compound  symmetry  functional  average DOS within approximately ±0.4 eV of the Fermi level [states/eV per atom]
cubic Mg4Ir3RhPt4Zn4  P-43m  SCAN+rVV10  0.292